{"formula": "Al₂InGaSe₆", "sg": "P3̄m1", "xc": "r2SCAN meta-GGA", "mean density of states in a window of roughly ±0.2 eV centred on EF [states/eV per atom]": 0.369}
{"formula": "Fe₂Co₅Ni", "sg": "P4/mmm", "xc": "DFT (PBEsol)", "mean density of states in a window of roughly ±0.2 eV centred on EF [states/eV per atom]": 1.112, "spin polarisation near the Fermi level [%]": -61.44, "highest spin magnetic moment among all atomic sites [μ_B]": 2.349}
{"formula": "NiAg₂Cu₄", "sg": "I4mm", "case": "at a pressure of 16 GPa", "xc": "r2SCAN meta-GGA", "mean density of states in a window of roughly ±0.2 eV centred on EF [states/eV per atom]": 0.307}
{"formula": "CaZrPd₄Bi₂", "sg": "R3̄m", "xc": "DFT-LDA", "mean density of states in a window of roughly ±0.2 eV centred on EF [states/eV per atom]": 0.255}